{"compound": "Th2ReAl3", "space_group": "P63/mmc", "system": "(21-30) surface", "method": "r2SCAN+rVV10", "surface energy σ [J m-2]": 1.79}
{"compound": "monoclinic O24Sb15Y", "space_group": "No. 6", "method": "DFT-r2SCAN", "electron density-of-states effective mass [m₀]": 3.92, "hole density-of-states effective mass [m₀]": 5.35, "minimum interband spacing to the next-higher band over near-edge electron states [eV]": 0.03, "smallest principal value of the conduction-band effective mass tensor [m₀]": 0.49, "energy of the lowest opposite-spin conduction state above the conduction band minimum [eV]": 0.00, "interband spacing to the next-higher band at the electron band edge [eV]": 0.25}
{"compound": "orthorhombic AsBaKO4", "space_group": "No. 62", "method": "r2SCAN+rVV10", "bulk modulus K [GPa]": 57}
{"compound": "monoclinic BiBr4Li", "space_group": "No. 13", "method": "DFT-r2SCAN", "volume [Å³/atom]": 30.4}
{"compound": "orthorhombic InO4V", "method": "DFT-r2SCAN", "energy of the self-trapped electron level below the conduction band edge [eV]": 1.41, "self-trapping energy E_ST for electrons [eV]": 0.50}
{"compound": "rhombohedral Cd3Cu8Zr", "space_group": "No. 160", "system": "(10-11) surface plane", "method": "DFT-r2SCAN", "surface energy σ [J m-2]": 1.49}
{"compound": "cubic Sb5Se8", "space_group": "No. 216", "method": "r2SCAN+rVV10", "total magnetic moment per atom [μB per atom]": 0.00}
{"compound": "triclinic H2NO3Rb3Si", "space_group": "No. 2", "method": "DFT-r2SCAN", "volume [Å³/atom]": 15.9}
{"compound": "triclinic B4Mg3Mn5O16", "space_group": "No. 1", "method": "r2SCAN+U", "remark": "the magnetic order is undecided", "largest atomic magnetic moment [Bohr magnetons]": 4.08, "magnetization [T]": 0.21, "magnetic energy difference ΔE = E_other − E_FM (lowest-energy other order) [meV per magnetic atom]": -23}
{"compound": "monoclinic Ba2Nb4O18Ti3", "space_group": "No. 14", "method": "DFT-HSE06", "computed bandgap energy [eV]": 4.35}
{"compound": "monoclinic CdCu2S4Si", "space_group": "No. 7", "method": "r2SCAN+rVV10", "G [GPa]": 29, "Young's modulus [GPa]": 79}
{"compound": "trigonal CNb2", "space_group": "No. 164", "system": "(0001) surface plane", "method": "DFT-r2SCAN", "r2SCAN energy change on adsorption of H2 without dissociation [eV]": -0.62}